compound	symmetry	theory	formation energy [eV/atom]	lab value
stannite CuZn2GaSe4	I-42m	r2SCAN	-0.71	-
perovskite-type RbTaO3	-	r²SCAN+rVV10	-2.90	-
(AsCl4)(BCl4)	P-42m	r²SCAN+D4	-0.84	-
SbAsTeSe2	R3m	HSE06+D3	-0.16	-
NaCrOF2	C2/c	r2SCAN	-2.67	-
CaAlSi	C2/m	r2SCAN	-0.41	-
KFe2Se3	Cmcm	r2SCAN	-0.78	-
Li2FeSiO4	P2_1/m	r²SCAN+U	-2.35	-
Rb4ScCr2F12	Cm	r²SCAN+U	-3.30	-
LaMn4Sn2	Cmmm	r2SCAN	-0.31	-
WO2Cl2	Fmm2	PBEsol	-1.67	WO2Cl2 (Immm): formation enthalpy = -780.3 kJ/mol, or -1.617 eV/atom (298.15 K)
Mg2PdPtTe2	P-4m2	r2SCAN	-0.73	-
LuAl2B6	Pmma	PBE	-0.32	-
KU2Se6	Immm	r2SCAN	-1.39	-
RbMnTe2	I-4m2	r2SCAN	-0.75	-
GdReO4Br2	Cmcm	r²SCAN+rVV10	-2.02	-